DFT results

ScFeAl$_2$ in P4/mmm, (110) facet, 6.2 Å thick layer by PBEsol -> vacuum work function 3.90 eV
BaSi$_2$ in P6/mmm, (10$\bar{1}$1) facet, 14.5 Å thick layer by r2SCAN+SOC -> vacuum work function 3.07 eV
Ti$_2$ZnGe$_3$, (110) film, roughly 8 angstroms thick, using the ordered phase's crystallographic axes, outermost titanium atoms replaced by hafnium by vdW-DF-cx -> vacuum work function 3.93 eV
NiCu2Si in I-4m2, (100) surface, 3.6 Å film by PBEsol -> vacuum work function 4.53 eV
CoPdNi4 in P3m1, (11-20) surface, 7.6 Å film by HSEsol (remark: doubtful: the run may have ended in a false, metastable or unconverged electronic or spin state) -> vacuum work function 4.36 eV
Mg4HfAg5 in P4/mmm, (110) surface, 9.0 Å film by PBEsol -> vacuum work function 4.02 eV
NiPS in P2$_1$/c, (010) facet, 10.9 Å thick layer by SOGGA -> vacuum work function 5.26 eV
Hf$_4$Pd in I4/mmm, (110) facet, 4.5 Å thick layer by r2SCAN -> vacuum work function 3.90 eV